clean Ni(111), ordered monolayer of the amine C8H19N (R-NH2 → RNH2*, R = octyl), 3.85 × 10¹⁴ molecules/cm², 1 per cell | rev-vdW-DF2 (remark: this kind of calculation missed its lab check) | adlayer thickness from the outermost atom of the uncoated surface to that of the adsorbates, disregarding hydrogen 8.4 Å
adsorbate-free RuAl(110), ordered monolayer of the phosphonic acid C4H11O3P (R-PO(OH)2 → RPO3H* + ½ H2, R = butyl), 3.19 × 10¹⁴ molecules/cm², 2 per cell | rev-vdW-DF2 (remark: this kind of calculation missed its lab check; r2SCAN+rVV10's magnetism here may be an artefact) | adlayer thickness from the outermost atom of the uncoated surface to that of the adsorbates, disregarding hydrogen 5.7 Å
clean Co(0001), ordered monolayer of the thiol C18H38S (R-SH → RS* + ½ H2, R = octadecyl), 4.76 × 10¹⁴ molecules/cm², 1 per cell | rev-vdW-DF2 (remark: this kind of calculation missed its lab check) | adlayer thickness from the outermost atom of the uncoated surface to that of the adsorbates, disregarding hydrogen 20.1 Å